We ran DFT (PBEsol) on P on the S site (P(S)) in NaCNS (space group Pnma) (site fraction 1/8) and found that its energy of substitution is 2.3 eV.

We ran DFT (PBEsol) on NaMg₂AlSe₃S (space group Cm) and found that its ΔHf is -1.1 eV/atom.

When the (001) surface of Ba2HfO4 (space group I4/mmm) (20.0 Å film) is calculated with r²SCAN+D3(BJ), the γ_surf is 0.7 J/m2.

When a neutral vacant Sn site (Va(Sn)) (site 1 of 2) in MgSn₄Te₅ (space group C2/m) (supercell of 30 atoms) is calculated with hybrid DFT (HSE06), the theoretical widest band gap in the vicinity of the Fermi level is 0.559 eV and the theoretical energy of the lowest unoccupied state relative to the highest occupied state is 0.000 eV.

We ran MS-B86bl on neutral antisite Al on the Ti sublattice (Al(Ti)) (16-fold site) in Ti₆Al₇ (space group R3̄m) (supercell of 52 atoms) and found that its DOS near EF (about ±0.4 eV) is 0.602 states/eV per atom.

We ran SevenNet-0 (machine-learned potential) on a (010)-oriented Zr₃B₄ surface (space group Immm) (8.8-Å-thick slab) and found that its γ_surf is 2.6 J/m2.

When a (110)-oriented SrY₃In₂ surface (space group Pmc2₁) (4.7-Å-thick slab) is calculated with DFT (PBEsol), the avg. NN distance rNN is 3.099 Å, the height difference between the highest and lowest nuclei in the film is 3.475 Å and the closest atom–atom distance is 3.024 Å.

We ran DFT (PBEsol) on Y substituting for Zr in Zr2PdAl3 (space group R-3m) (1 in 8) and found that its energy of substitution is 0.2 eV.

When a (110)-oriented MgZrRhZn surface (space group F4̄3m) (9.1-Å-thick slab) is calculated with DFT-LDA (remark: doubtful: it includes the strain energy of another functional's geometry), the γ_surf is 1.6 J/m2.

We ran MS1 on a (101̄0)-oriented Na₃Sr₃Sb₂Bi surface (space group P6̄2m) (14.2-Å-thick slab) and found that its ionisation energy is 2.8 eV.

When a neutral vacant Ir site (Va(Ir)) (5-fold site) in La₂Ir₃NiP₄ (space group P4̄m2) (supercell of 40 atoms) is calculated with vdW-DF2, the DOS near EF (about ±0.4 eV) is 0.493 states/eV per atom.

When a neutral vacant Ir site (Va(Ir)) (site 2 of 3) in La₂VIr₄Si₃ (space group P4̄m2) (supercell of 30 atoms) is calculated with r²SCAN+D3(BJ), the DOS near EF (about ±0.4 eV) is 0.611 states/eV per atom, the spin polarization near the Fermi level is -6.96 %, the net spin magnetization integrated over the cell is 3.26 μ_B and the maximum spin magnetic moment on a single atom is 1.020 μ_B.

We ran DFT (PBEsol) on BaCu₂Si (space group Pmmn) and found that its DOS near EF (about ±0.4 eV) is 0.453 states/eV per atom.

When neutral antisite In on the Al sublattice (In(Al)) (site 1 of 4) in In₂Al₄N₃P₃ (space group P1) (24-atom supercell, elemental reference states) is calculated with hybrid DFT (HSE06) (remark: doubtful: it includes the strain energy of another functional's geometry), the ΔEf is 2.3 eV.

We ran HISS on Cu substituting for Ni in K2PdNiH6 (space group P-3m1) (1 in 6) and found that its DOS near EF (about ±0.4 eV) is 0.059 states/eV per atom.

We ran DFT (PBEsol) on neutral Ar at an interstitial site (Arᵢ) in ordered LiBa₀.₅Ca₀.₅P (space group P3̄m1) (54-atom supercell, elemental reference states) and found that its ΔEf is 2.8 eV.

We ran DFT (PBEsol) on Y₅CuIn₄ (space group P4/mmm) and found that its ΔHf is -0.5 eV/atom.

We ran DFT (PBEsol) on neutral antisite Hf on the Sc sublattice (Hf(Sc)) in Sc₃Hf₅N₈ (space group R3̄m) (supercell of 32 atoms) and found that its DOS near EF (about ±0.4 eV) is 0.264 states/eV per atom.

We ran PET-OMAD-S (machine-learned potential) on Ti3RuPd4 (space group P4/mmm) and found that its ΔHf is -0.6 eV/atom.

We ran MACE-MPA-0 (machine-learned potential) on Sn on the vanadium site (Sn(V)) in B2 VRu (space group Pm3̄m) (site fraction 1/16) and found that its energy of substitution is 0.2 eV.

When Zr₁₀Si₇ (space group P3̄1m) is calculated with DFT (r2SCAN), the DOS near EF (about ±0.4 eV) is 0.566 states/eV per atom.

We ran DFT (PBEsol) on the (11-20) surface of Ga4AlAs3Sb2 (space group R3m) (6.2 Å film) (remark: doubtful: the gap is so narrow that the bands may be crossed or inverted) and found that its theoretical direct band gap is 0.230 eV.

When Se on the Te site (Se(Te)) in WMo₂S₅Te (space group P3m1) (site fraction 1/7) is calculated with vdW-DF2 (remark: doubtful: it includes the strain energy of another functional's geometry), the energy of substitution is -1.1 eV.

We ran DFT (PBEsol) on a neutral native Au interstitial (Auᵢ) in Ba₂Pt₃AuGa₄ (space group P4̄m2) (30-atom supercell, elemental reference states) and found that its ΔEf is 1.0 eV.

We ran r²SCAN+D3(BJ) on a neutral Br-on-Cl antisite in BrCl (space group Cmcm) (32-atom cell) and found that its mean radial displacement of the defect's first coordination shell (positive outward) is 0.032 Å and its largest displacement magnitude among host-lattice atoms is 0.088 Å.

When a neutral Ag vacancy (site 2 of 3) in Ag5Al3 (space group C2/m) (24-atom cell, Ag-rich) is calculated with r²SCAN+SOC (remark: doubtful: it includes the strain energy of another functional's geometry), the ΔEf is 0.6 eV.

When a neutral vacant Ir site (Va(Ir)) (next to 3 Cu and 9 Ir) in Ir₃Cu (space group C2/m) (supercell of 36 atoms) is calculated with DFT (r2SCAN), the mean radial displacement of the defect's first coordination shell (positive outward) is -0.034 Å and the largest displacement magnitude among host-lattice atoms is 0.089 Å.

Experiment gives undoped TlSbSe2 (monoclinic, P21) a band gap of 0.82 eV (single crystal). When neutral antisite Sb on the Se sublattice (Sb(Se)) (site 1 of 4) in TlSbSe₂ (space group P1) (supercell of 32 atoms) is calculated with hybrid DFT (HSE06), the theoretical widest band gap in the vicinity of the Fermi level is 0.490 eV and the theoretical energy of the lowest unoccupied state relative to the highest occupied state is 0.000 eV.

When ZnIn8 (space group I4/mmm) is calculated with DFT (PBEsol), the mean atomic volume is 24 Å^3/atom.

When Cs₃K₃Te₂SSe₃ (space group R3) is calculated with DFT (r2SCAN), the calculated density is 3.362 g cm⁻³, the avg. NN distance rNN is 2.960 Å, the unit-cell edge length a is 9.472 Å, the unit-cell parameter c is 19.83 Å, the mean nearest-neighbour (NN) separation for tellurium is 2.597 Å and the mean nearest-neighbour (NN) separation for sulfur is 2.287 Å.

When a 2D slab of InAlS₃ (space group Cmc2₁) (1L) is calculated with TM, the electron affinity (EA) is 4.3 eV.

We ran BEEF-vdW on a neutral vacant Si site (Va(Si)) (9-fold site) in La₂PtSi₂ (space group C2/m) (supercell of 30 atoms) and found that its DOS near EF (about ±0.4 eV) is 0.743 states/eV per atom.